First-principles data

| Compound | Symmetry | Theory | Remark | Total magnetic moment per atom [μB/atom] |
|---|---|---|---|---|
| CuMgFeO3 | P3m1 | r2SCAN+U | - | 0.0 |
| TiZn<sub>2</sub>Sr<sub>2</sub>N<sub>4</sub> | C2/m | r2SCAN meta-GGA | - | 0.0 |
| FeNdTe<sub>3</sub> | Pnma | r2SCAN+rVV10 | 4f moments left out; the magnetic order is undecided | 0.6 |
| ScGaTe2Se | Cmc21 | r2SCAN+rVV10 | - | 0.0 |
| BiLi<sub>5</sub>O | P2<sub>1</sub>2<sub>1</sub>2<sub>1</sub> | r2SCAN meta-GGA | - | 0.0 |
| CsVSe2 | I4122 | r2SCAN+rVV10 | the magnetic order is undecided | 0.5 |
| HC(NH2)2FeS2 | P-1 | r2SCAN+rVV10 | - | 0.0 |
| Bi<sub>4</sub>Sn<sub>2</sub>AuNi | P3 | r2SCAN+rVV10 | - | 0.0 |